| formula | space group | case | theory | result |
|---|---|---|---|---|
| ordered Mo0.5W0.5O3 | P4mm | - | HSE06@PBE | calculated minimum direct energy gap 1.804 eV |
| BiSi3 | Im-3m | -1% isotropic strain within the (001) plane | r²SCAN | cell volume per atom 20.5 Å3/atom |
| Pb3Ge5 | Cm | in the Sn3Ge5 lattice | BLYP | calculated band-gap energy 0.00 eV |
| ordered CdSe0.5Te0.5 | P-6m2 | - | revPBE | near-Fermi-level density of states (DOS, window half-width ≈ 0.2 eV) 0.136 states/eV per atom |
| SnPbCd2Zn4Te8 | Pm | -2.4% biaxial strain in the (010) plane | r²SCAN | longest center-to-vertex distance in the Te coordination polyhedron 3.014 Å; ε⊥ (normal to the (010) plane) 1.939 % |
| MgPb | Pmma | +3% biaxial strain in the (001) plane | GGA-PBEsol | lattice constant a 5.494 Å; cell parameter along the b axis 3.651 Å; lattice parameter c 5.136 Å; theoretical density 7.463 g/cm3; average nearest-neighbor distance 3.150 Å; shortest Mg nearest-neighbour distance 3.150 Å |
| Hf2RuNi | P4/mmm | +2% isotropic strain within the (001) plane | LDA+SOC | near-Fermi-level density of states (DOS, window half-width ≈ 0.2 eV) 0.736 states/eV per atom |
| MoTe2 | P21/m | +0.5% uniaxial strain along [010] | rev-vdW-DF2 | near-Fermi-level density of states (DOS, window half-width ≈ 0.4 eV) 0.384 states/eV per atom; strain energy 0.107 meV atom⁻¹; uniaxial stress (tension positive) 0.417 GPa |